TiWO4 in #14
functional: LAK
remark: doubtful: it includes the strain energy of another functional's geometry
heat of formation: -2.7 eV atom⁻¹

RuMoNb2Ta2N6 in #174
functional: DFT-PBEsol
heat of formation: -0.8 eV atom⁻¹

IrPdSi2 in Pmm2
functional: DFT-PBE
heat of formation: -0.5 eV atom⁻¹

Bi2DyO4Br in #123
functional: SevenNet-l3i5 (machine-learned potential)
heat of formation: -2.0 eV atom⁻¹

In6Mn3La in #11
functional: DFT-PBE
heat of formation: 0.0 eV atom⁻¹

Mn6Mo6C in #227
functional: DFT-PBE
heat of formation: -0.1 eV atom⁻¹

B4N3As in #156
functional: DFT (LDA)
heat of formation: -0.6 eV atom⁻¹

PtAlPb in Imma
functional: PET-OMat-S (machine-learned potential)
heat of formation: -0.3 eV atom⁻¹

Cu3Te2 in #99
functional: DFT-r2SCAN
heat of formation: -0.1 eV atom⁻¹

Ni2CoSi6 in #71
functional: DFT-PBEsol
heat of formation: -0.5 eV atom⁻¹

TaScS2Te2 in #156
functional: SevenNet-0 (machine-learned potential)
remark: doubtful: it includes the strain energy of another functional's geometry
heat of formation: -1.0 eV atom⁻¹

ZrRbBr3 in #194
functional: AM05
remark: doubtful: it includes the strain energy of another functional's geometry
heat of formation: -1.4 eV atom⁻¹